Computed values

With the study of adsorption in HSE06+D4 (starting from r2SCAN's structures), we obtain for a (1 0 -1)-oriented N3ReSr2 surface [C2/c] an E_ads(H) from HSE06+D4 of -0.62 eV, an E_ads(Cl) from HSE06+D4 of -3.10 eV and a HSE06-D4 adsorption energy of H relative to that of Cl of 2.48 eV. Calculations on a (1 0 3)-oriented Cu2Si2Sr surface [I4/mmm] with the study of adsorption in HSE06+D4 (starting from r2SCAN's structures) yield an E_ads(H) from HSE06+D4 of -0.60 eV, an E_ads of CO (HSE06+D4) of -1.03 eV and an E_ads(H) − E_ads(CO) (HSE06+D4) of 0.44 eV. With the study of adsorption in HSE06+D4 (starting from r2SCAN's structures), we obtain for a (1 1 0)-oriented Au3Ga8Pt surface [Pm-3m] (remark: on one of two sides that nearly tie) an E_ads(H) from HSE06+D4 of -0.132 eV and an E_ads(H) − E_ads(CO) (HSE06+D4) of 0.97 eV. Calculations on the (0001) surface of Bi2Si3O9 [P63/m] with the study of adsorption in HSE06+D4 (starting from r2SCAN's structures) yield an E_ads(H) from HSE06+D4 of 0.52 eV.